rSCAN run on GaAlTe3 (R3c) (remark: doubtful: it includes the strain energy of another functional's geometry) finished: formation energy per atom = -0.30 eV per atom
WC run on Ca₄ClF₇ (Pm, No. 6) finished: formation energy per atom = -3.95 eV per atom
vdW-DF-cx run on Sr2YAgSe4 (P2/m) finished: formation energy per atom = -1.74 eV per atom
DFT (r2SCAN) run on AgLa₂Si₃ (P6̄m2, No. 187) finished: formation energy per atom = -0.66 eV per atom
WC run on AuPtLaMg (R3m, No. 160) finished: formation energy per atom = -0.85 eV per atom
DFT (r2SCAN) run on Ta₂AlLaO₈ (Cmmm, No. 65) finished: formation energy per atom = -3.21 eV per atom
DFT (r2SCAN) run on GaCu₄Fe₃ (P4/mmm, No. 123) finished: formation energy per atom = 0.08 eV per atom
DFT (PBEsol) run on Re₂TaTi (Pmmm, No. 47) finished: formation energy per atom = -0.27 eV per atom
DFT (PBEsol) run on Sc₃O (P6₃22, No. 182) finished: formation energy per atom = -1.52 eV per atom
DFT (r2SCAN) run on MoTiN₂ (P6̄, No. 174) finished: formation energy per atom = -1.17 eV per atom
hybrid DFT (HSE06) run on Zr4PdPt (P4/mmm) finished: formation energy per atom = -0.69 eV per atom
MACE-MPA-0 (machine-learned potential) run on InPdZr (Cmcm, No. 63) finished: formation energy per atom = -0.54 eV per atom
SCAN run on SnAlNaTe₂Se₂ (C2, No. 5) finished: formation energy per atom = -0.66 eV per atom
MS-B86bl run on molybdenum disilicide (MoSi₂) (P4/mmm, No. 123) (remark: doubtful: it includes the strain energy of another functional's geometry) finished: formation energy per atom = 0.29 eV per atom [measured: MoSi2 (I4/mmm): formation enthalpy -134 kJ/mol (298 K)]
DFT (r2SCAN) run on PdCoP (P4/nmm, No. 129) finished: formation energy per atom = -0.56 eV per atom
r2SCAN+D3(BJ)+SOC run on Al₂GaInSrBa (Imm2, No. 44) (remark: doubtful: it includes the strain energy of another functional's geometry) finished: formation energy per atom = -0.43 eV per atom
MACE-MPA-0 (machine-learned potential) run on Zn₂CdMgSe₄ (Amm2, No. 38) finished: formation energy per atom = -0.82 eV per atom
TPSS run on SnZn₂SiAs₄ (I4̄2m, No. 121) (remark: doubtful: it includes the strain energy of another functional's geometry) finished: formation energy per atom = -0.14 eV per atom
AM05 run on InGeSb₂ (R3̄m, No. 166) finished: formation energy per atom = 0.06 eV per atom
DFT (PBEsol) run on InAgRh₂ (P4/mmm, No. 123) finished: formation energy per atom = -0.03 eV per atom
hybrid DFT (HSE06) run on AlNi₂W (P4/mmm, No. 123) (remark: doubtful: it includes the strain energy of another functional's geometry) finished: formation energy per atom = -0.23 eV per atom
DFT (r2SCAN) run on Ga₅AlMg₂Ba₂ (C222, No. 21) finished: formation energy per atom = -0.44 eV per atom
DFT-LDA run on SnMg₂GeSe₆ (R3, No. 146) (remark: doubtful: it includes the strain energy of another functional's geometry) finished: formation energy per atom = -0.58 eV per atom
DFT (r2SCAN) run on Zn₃Hg₂Se₂Te₃ (R3m, No. 160) finished: formation energy per atom = -0.46 eV per atom